Computed values

r²SCAN+rVV10 predicts that the (110) surface plane of calcium boride CaB6 in Pm-3m, cubic has a surface energy per unit area of 2.50 J/m^2.

DFT (r2SCAN) gives the (111) surface plane of Sc-Ni-Pt compound ScNiPt6 in Fm-3m, cubic a surface energy per unit area of 1.67 J/m^2.

r²SCAN+rVV10 predicts that the (001) surface of Tl2CS3 in C2/c has a surface energy per unit area of 0.37 J/m^2.

DFT (r2SCAN) predicts that the (01-11) surface plane of lithium yttrium magnesium nitride LiYMgN2 in P3m1, trigonal (remark: may be polar) has a surface energy per unit area of 1.23 J/m^2.

r²SCAN+rVV10 gives ordered Mg0.5Zn0.5Te(103) surface in I-42d, tetragonal a surface energy per unit area of 0.57 J/m^2.

DFT (r2SCAN) predicts that Ag2BeSiS4(101) surface in I-4, tetragonal (remark: may be polar) has a surface energy per unit area of 0.50 J/m^2.

DFT (r2SCAN) predicts that the (112) surface of ZrMnFe in Imma has a surface energy per unit area of 2.13 J/m^2.

DFT (r2SCAN) gives the (100) surface plane of Hf-Al compound HfAl2 in Cmmm, orthorhombic a surface energy per unit area of 1.69 J/m^2.

DFT (r2SCAN) gives the (021) surface of Li12Nb2Sb2O15(O2) in Cm a surface energy per unit area of 0.62 J/m^2.

DFT (r2SCAN) gives the (40-1) surface plane of lanthanum nickel nitride LaNiN3 in C2/m, monoclinic (non-spin-polarized) a surface energy per unit area of 0.46 J/m^2.

r²SCAN+rVV10 predicts that the (310) surface plane of cesium lanthanum telluride CsLaTe4 in P4/nbm, tetragonal has a surface energy per unit area of 0.48 J/m^2.

DFT (r2SCAN) gives the (100) surface of SrCu2O2 in I41/amd (remark: may be polar) a surface energy per unit area of 0.96 J/m^2.